First-principles data

crystal & space group & case & functional & remark & result \\
\hline
In2Ga6Se7S & Cm & - & PET-OMat-S+D3(BJ) (machine-learned potential) & - & isotropic shear modulus μ (Hill approximation) 16.69 GPa; modulus of elasticity (Hill average) 42.10 GPa; Poisson's ratio (Voigt–Reuss–Hill average) 0.262 \\
Hf2ZrSeTe5 & P3m1 & hafnium-site niobium (Nb_Hf) (next to 6 Te), 1/8 substitution & r2SCAN+D3(BJ) & - & DOS within ~0.4 eV of EF 0.259 states/eV per atom \\
InGa3P4 & P-4m2 & neutral phosphorus on the indium site (P_In), vs. pure elements, 32 atoms/cell & AM05 & doubtful: it includes the strain energy of another functional's geometry & formation energy E_f 2.13 eV \\
HfWAg & P4/nmm & - & r2SCAN+SOC & - & DOS within ~0.4 eV of EF 0.447 states/eV per atom \\
YPtSn & P31m & yttrium-site tantalum (Ta_Y), 1/9 substitution & MS-B86bl & doubtful: it includes the strain energy of another functional's geometry & energy of substitution 2.67 eV \\
SmBi2O4Br & P4/mmm & neutral bismuth vacancy (V_Bi), simulation box of 32 atoms & GGA-PBEsol & - & DOS within ~0.4 eV of EF 0.704 states/eV per atom; spin polarization around the Fermi energy 92.80 %; total spin moment per cell 17 μB; largest local magnetic moment (spin contribution) 4.690 μB \\
CsRb3Au4 & R-3m & (11-20) surface, 11.5 Å film & optPBE-vdW & - & computed band gap Eg 1.15 eV \\
Sr2RuGa & R3m & Al substituting for Ga, 25% Al & r2SCAN+D3(BJ)-ATM & - & DOS within ~0.4 eV of EF 0.643 states/eV per atom \\
InAl4P4As & Imm2 & - & GGA-PBEsol & doubtful & average electron effective mass 0.37 m_0 \\
Ta4InC2P & P-6m2 & tantalum-site niobium (Nb_Ta) (site 1 of 2), 1/16 substitution & r²SCAN & - & DOS within ~0.4 eV of EF 0.358 states/eV per atom \\
BaZnOS & Pca2_1 & (100)-oriented surface, 12.5-Å-thick slab & GAM & doubtful: it includes the strain energy of another functional's geometry & surface energy per unit area 0.36 J m-2 \\
TiNbWAl & F-43m & - & PET-OMat-S (machine-learned potential) & - & average volume per atom 16.6 Å3/atom \\